Calculated properties

A neutral Se vacancy (site 1 of 5) in Sb$_2$Se$_5$Sn in P1 (relative to the pure elements, supercell of 32 atoms) was studied in r²SCAN+D3(BJ), where its defect formation energy equals 1.27 eV.

Within SevenNet-0 (machine-learned potential), a neutral La vacancy (next to 4 Sb and 2 Se) in La$_2$SbSe in P4/mmm (relative to the pure elements, supercell of 32 atoms) is found to have a defect formation energy of 2.70 eV.

Within PET-OMat-S (machine-learned potential), neutral Al on the Hf site in ordered HfGa$_{0.5}$Al$_{1.5}$ in R-3m (relative to the pure elements, supercell of 24 atoms) is found to have a defect formation energy of 1.77 eV.

Within MACE-MPA-0 (machine-learned potential), a neutral Se vacancy in SeTeW in Pmmn (relative to the pure elements, supercell of 24 atoms) (remark: doubtful: it includes the strain energy of another functional's geometry) is found to have a defect formation energy of 2.45 eV.

Within MACE-MPA-0 (machine-learned potential), a neutral Al vacancy in AlBBaF$_2$O$_3$ in P6$_3$/m (relative to the pure elements, supercell of 48 atoms) is found to have a defect formation energy of 10.74 eV.

A neutral Pt vacancy (5-fold site) in Ca$_2$Ge$_4$Pt$_3$Ta in P-4m2 (relative to the pure elements, supercell of 30 atoms) was studied in PET-MAD-S 1.6 (machine-learned potential), where its defect formation energy equals 1.77 eV.

Within MS-B86bl, a neutral Zr vacancy in O$_6$Ti$_2$Zr in C2 (relative to the pure elements, supercell of 36 atoms) (remark: doubtful: it includes the strain energy of another functional's geometry) is found to have a defect formation energy of 15.05 eV.

Neutral Mg on the Cr site in Cr$_3$GaMg$_2$S$_8$ in R-3m (relative to the pure elements, supercell of 28 atoms) was studied in SevenNet-0 (machine-learned potential) (remark: not the ground state), where its defect formation energy equals -0.73 eV.

A neutral Au vacancy in Au$_4$In$_5$Sn$_3$ in Fmm2 (relative to the pure elements, supercell of 24 atoms) was studied in LDA (remark: doubtful: it includes the strain energy of another functional's geometry), where its defect formation energy equals 1.21 eV.

A neutral Ti vacancy (next to 8 Pd and 4 Ti) in Pd$_3$Ti$_4$V in P4/mmm (relative to the pure elements, supercell of 32 atoms) was studied in r2SCAN (remark: doubtful: it includes the strain energy of another functional's geometry), where its defect formation energy equals 1.39 eV.

Within r²SCAN+D3(BJ)-ATM, a neutral native S interstitial in Cu$_3$FrS$_2$ in P-3m1 (relative to the pure elements, supercell of 36 atoms) is found to have a defect formation energy of 0.59 eV.

Within r2SCAN, neutral interstitial H in C$_3$SiZr$_4$ in P6$_3$/mmc (relative to the pure elements, supercell of 64 atoms) is found to have a defect formation energy of 0.21 eV.